Calculated properties

Q: What does r²SCAN+rVV10 give for BiRh2O3F3 in P31m?
A: The net magnetic moment is 0.00 μB per atom.

Q: What does r2SCAN give for Zn$_{2}$Al in No. 164?
A: The net magnetic moment is 0.00 μB per atom.

Task: estimate the r2SCAN result for ScGe$_{4}$Te$_{2}$ in No. 164.
Answer: net magnetic moment 0.00 μB per atom

Q: What does r2SCAN give for MoO$_{3}$ in No. 182?
A: The net magnetic moment is 0.00 μB per atom.

Q: What does r2SCAN give for BaSrCa$_{5}$Bi$_{2}$SiO$_{6}$ in No. 8?
A: The net magnetic moment is 0.00 μB per atom.

Task: estimate the HSE06 result for BaGe$_{3}$SiO$_{9}$ in No. 143.
Answer: net magnetic moment 0.00 μB per atom

Task: estimate the r²SCAN+rVV10 result for Pt$_{2}$Sb$_{3}$Te in No. 4.
Answer: net magnetic moment 0.00 μB per atom

Task: estimate the r²SCAN+rVV10 result for RbCu2NbSe2S2 in P-4.
Answer: net magnetic moment 0.00 μB per atom

Task: estimate the r2SCAN result for NaNi2Te3 in P63/mmc.
Answer: net magnetic moment 0.00 μB per atom

Q: What does PBEsol give for RaPdSi in P213?
A: The net magnetic moment is 0.00 μB per atom.

Q: What does HSE06 give for KCu$_{2}$PO$_{4}$ in No. 140?
A: The net magnetic moment is 0.00 μB per atom.

Task: estimate the r2SCAN result for Ag4Ir6O19 in I23 (remark: the magnetic order is undecided).
Answer: net magnetic moment 0.00 μB per atom